According to transition-state theory on r²SCAN+rVV10 (no better than guessing on published processes), the initial uptake of tricarbonyl(trimethylenemethane)ruthenium after the inhibitor 1,2,4-triazole (100 Pa; a full layer wherever it stays) on TiN(100) (bare) versus OH-terminated a-SiO2 at 4.1 per nm² (p_precursor = 10 Pa) (remark: this method missed its lab check on sticking probabilities; first steps on ideal surfaces, not a film's selectivity; one patch of a glass that a learned potential made; the reference surface relaxed to a lower form; the slab has a lower form; this approach missed its lab check on selectivity; uptake on TiN(100) may be too low) has a decades of uptake selectivity, TiN(100) over SiO2, at 150 °C of -6.9.